Calculated properties

one Ti atom on unsupported monolayer h-BN with one missing N atom (where the adatom comes to rest from above, 2D periodic sheet model with 71 atoms) was studied in HSE06+rVV10 on r2SCAN+rVV10 geometries, where its highest filled level relative to the vacuum (on the atom's side) equals -3.87 eV and its lowest empty level relative to the vacuum (on the atom's side) equals -2.64 eV. Within PBEsol, migration of the C interstitial in monoclinic zirconium(IV) oxide (space group P21/c, No. 14) (path: the lowest for long-range travel within one plane, charge -2) (remark: not checked against measurements) is found to have a lowest principal value of the saddle's elastic dipole less the ground state's orientation average (positive if it expands the crystal) of -9.1 eV, a middle principal value of the saddle's elastic dipole less the ground state's orientation average (positive if it expands the crystal) of 1.1 eV and a highest principal value of the saddle's elastic dipole less the ground state's orientation average (positive if it expands the crystal) of 7.5 eV. Within scalar-relativistic r2SCAN, the Sr + Au system (two neutral atoms in free space) (energies in the center-of-mass system, classical scattering by the repulsive branch of the lowest state identified) (remark: not checked against measurements) is found to have a momentum-transfer cross section (at 100 eV) of 5.18 Å², a momentum-transfer cross section (at 300 eV) of 3.38 Å², a momentum-transfer cross section (at 1000 eV) of 1.96 Å² and a momentum-transfer cross section (at 3000 eV) of 1.08 Å². Rh_i in β-trisilicon tetranitride (space group P63/m, No. 176) (N↑ − N↓ equivalent to 1 μB at q = 0 and 0 μB at q = -1) was studied in DD-r2SCAN + one-dimensional multiphonon theory with HSE06 coupling (remark: the carrier changes its orbital on the way; such values missed their lab check badly, and real capture can be far faster), where its direct multiphonon capture cross-section at 300 K (electron capture at charge 0) equals 4.6e-19 cm². A Cl atom (in Cl2H2MoNO; bonded to Mo; accepting an H bond from O; one of 2 alike) of the adsorbed product of the step O-MoOCl3* + NH3 → O-MoOCl2(NH2)* + HCl (earlier: MoOCl4 binds at O-H and loses Cl as HCl) on (101) surface of α-cristobalite SiO2 with a single-silanol density of 4.9 nm⁻² (coverage = 0.61/nm2) was studied in HSE06 ΔSCF on r2SCAN+rVV10 geometries (remark: not checked against measurements; the product may have lower forms), where its core-level Cl 2p3/2 binding-energy shift (relative to Cl bonded to Mo in gaseous MoOCl4) equals -1.43 eV. the gas-phase dissociation InMe2F → InMeF + CH3 was studied in CCSD(T)//ωB97X-D3(BJ) (remark: not checked against measurements), where its bond dissociation energy at 0 K equals 2.67 eV. Within rev-vdW-DF2 with HSE06 band edges, H_O in tetragonal hafnium(IV) oxide (space group P42/nmc, No. 137) (μi = μi(pure element) for every species) (remark: not checked against measurements) is found to have a formation energy with Fermi level in mid gap of 3.76 eV and a most stable charge with Fermi level in mid gap of 1 e. N_i in 4H-carborundum (space group P63mc, No. 186) (4H structure, charge state -1, defect point group C1) was studied in RPBE at r2SCAN's lattice, where its bond length N-C (at the defect) equals 1.440 Å. TaSi2(s) formation via TaI5(g) + 13/4 SiH4(g) → TaSi2(s) + 5/4 SiI4(g) + 13/2 H2(g) was studied in ωB97M(2) with measured sublimation enthalpies and rev-vdW-DF2's formation energy of the solid (remark: the same calculation in ωB97M-V missed its lab check), where its reaction enthalpy at 298 K equals -1.69 eV. the ionizing collision of an electron with a free OsOF3 molecule producing OsOF2 + F⁺ + 2e was studied in r2SCAN-D4//ωB97X-D3(BJ) (remark: not checked against measurements), where its thermochemical threshold energy at 0 K equals 21.56 eV. Within r2SCAN, Cu_Si in orthorhombic rhodium monosilicide (space group Pnma, No. 62) (remark: not checked against measurements) is found to have a formation energy relative to that of Cu's most stable site (extreme Rh-rich limit, where a native defect costs no energy) of 0.00 eV, a formation energy relative to that of Cu's most stable site (extreme Si-rich limit, where a native defect costs no energy) of 3.68 eV and a formation energy relative to that of Cu's most stable site (chemical potentials midway between their two extremes) of 0.58 eV. Within detailed balance with unit sticking on r2SCAN+rVV10//rev-vdW-DF2, CH3C(CH2)CH3 on the Al/Co-terminated (110) surface of CoAl (remark: the same calculation in rev-vdW-DF2 missed its lab check on binding energies; the slab's lower magnetic state isn't used) is found to have a log10 of the desorption rate constant in s⁻¹ (200 °C) of 2.5, a log10 of the desorption rate constant in s⁻¹ (300 °C) of 5.2 and a log10 of the desorption rate constant in s⁻¹ (400 °C) of 7.1. Within HSE06 on r2SCAN+rVV10 geometries, TiO2:Al,F (rutile, 1 Al_Ti + 1 F_O in 8 f.u.) ((001) epilayer, -2% biaxial strain, most stable atomic arrangement identified, sp. gr. Cm) (remark: not checked against measurements) is found to have a computed band gap of 3.68 eV. Within RPBE//r2SCAN+rVV10, the reaction N-H* + SiH(NMe2)3 → N-SiH(NMe2)2* + HNMe2 (first ligand exchange) on Si(100)-2×1 surface with one NH2 and one H per dimer and all NH2 groups aligned on one side of the row (simulation box cross-sectional area: 1.18 nm2) (remark: r2SCAN+rVV10 missed its lab check on barriers) is found to have an activation barrier (from the adsorbed state) of 1.33 eV, a transition-state energy (relative to the separated reactants) of 1.76 eV, a reverse barrier (from the adsorbed products) of 1.29 eV and an overall barrier (largest rise from any state to a later one, desorption included) of 1.76 eV. a short-circuited W(110)/Hf0.5Zr0.5O2(001)/W(110) capacitor with a polar Pca2_1 film (8 cation planes thick, ordered alloy, bcc W strained to fit the film, abrupt single-domain model, polarization counted from cubic fluorite, with Ta in place of all the outermost cations and 1/2 O added for each outermost cation at its top interface, polarized toward the top interface) was studied in LDA on r2SCAN+rVV10 geometries (remark: not checked against measurements), where its out-of-plane electric field in the film (negative if it opposes the polarization) equals -1.6 MV/cm. the P-4m2 phase of Si3Ge with tin substituted for 6.25% of its germanium atoms (7.5×10²⁰ dopants per cm³) (ordered alloy supercell, periodic charge-neutral doping, pristine r2SCAN lattice constants, SOC not included) was studied in r2SCAN (remark: the same calculation in HSE06 missed its lab check), where its computed change in the band gap on doping (between the host-like band edges) equals -0.030 eV.